Computed values

According to r2SCAN+rVV10, the (001) surface of SiSF2 in Amm2 has a surface energy of 0.17 J/m2.
According to r2SCAN meta-GGA, the (012) surface of Cu2NiAl in Pmma, no. 51 (NSP calculation) has a surface energy of 1.78 J/m2.
According to r2SCAN meta-GGA, the (100) surface of Li3Ag9Te2 in P21/m, no. 11 has a surface energy of 0.64 J/m2.
According to r2SCAN meta-GGA, the (001) surface of GaZr4C2S4 in P2/m, no. 10 has a surface energy of 0.19 J/m2.
At the r2SCAN meta-GGA level, the (301) surface of Zr5Pt2In4 in Pnma, no. 62 shows a surface energy of 1.52 J/m2.
According to r2SCAN meta-GGA, the (11-23) surface of Ti2CoAl3 in R-3m, no. 166 has a surface energy of 1.90 J/m2.
According to r2SCAN+rVV10, the (001) surface of CuZn2GaTe4 in I-42m, no. 121 has a surface energy of 0.59 J/m2.
At the r2SCAN+U level, the (011) surface of BeMo2O4 in Pnma, no. 62 shows a surface energy of 1.79 J/m2.
According to r2SCAN meta-GGA, the (301) surface of NiRuSb6 in Pn-3, no. 201 (NSP calculation) has a surface energy of 0.92 J/m2.
According to r2SCAN meta-GGA, the (001) surface of Ca4Sc2Ir3O4 in I4/mmm, no. 139 has a surface energy of 0.74 J/m2.
At the r2SCAN meta-GGA level, the (001) surface of Pb3Cd2S3F4 in C2 shows a surface energy of 0.40 J/m2.
According to r2SCAN+rVV10, the (010) surface of ZnInAsTe in Pmn21 has a surface energy of 0.41 J/m2.